Simulation summary

compound & symmetry & case & functional & remark & conduction-band effective mass [m_e] \\
\hline
CsHBr2 & I4/mcm & - & PBEsol & - & 0.35 \\
SrCaSO & I41md & - & LMBJ & - & 0.60 \\
CdCl2 (cadmium chloride) & Fdd2 & - & r2SCAN & - & 0.45 \\
TaO2I & Cmcm & sheet, 1 layer & r2SCAN+D3(BJ) & - & 0.32 \\
HfZrS2Se2 & C2/m & two-dimensional crystal, 1 layer thick & rVV10 & - & 0.50 \\
WMo4S4Se6 & Cm & - & rVV10 & doubtful & 0.69 \\
MgSnSi2O6 & R3 & sheet, 1 layer & LDA & - & 1.32 \\
Li2ZnSiSeSTe2 & P1 & - & LDA & doubtful & 0.28 \\
Ge3C5 & Cm & - & LDA & - & 0.46 \\
In4AlGa3S6Se2 & - & two-dimensional crystal & TPSS & - & 0.24 \\
NaSnF2Br & P21/m & - & rev-vdW-DF2 & - & 0.65 \\
CaPb2SnTeS3 & Pm & - & r2SCAN & - & 0.36 \\
Ti4Au4AlTl3 & P-43m & - & PBEsol & - & 0.62 \\
K3Na3AsP2H3 & R3 & - & HSE06 & - & 0.27 \\
CsNa2TaS4 & I-42m & - & PBEsol & - & 1.02 \\
SnGeS2Se2 & Cm & - & PBEsol+D3(BJ) & doubtful: differences from other cells or methods may come from unequal k-meshes, smearings or other settings & 0.37 \\
Ge2BiSb3Se8 & Pm & - & r2SCAN+rVV10 & doubtful: the gap is so narrow that the bands may be inverted & 1.11 \\
Zn3NiO4 & Cmmm & - & PBEsol & not the ground state; doubtful & 0.22 \\
Sr3CaGe2S8 & C2 & - & LDA & - & 0.59 \\
ZrSn4S10 & C2/m & - & r2SCAN+D3(BJ)-ATM & doubtful & 1.36 \\
LiFeSn2O6 & R3 & - & MS-B86bl & doubtful & 3.31 \\
La4Ag2As4SO & Cm & - & r2SCAN & - & 0.50 \\
MgZn2S2Se & Imm2 & - & HSE06 & - & 0.20 \\
MgHfO3 (magnesium hafnate) & R-3 & - & WC & - & 1.93 \\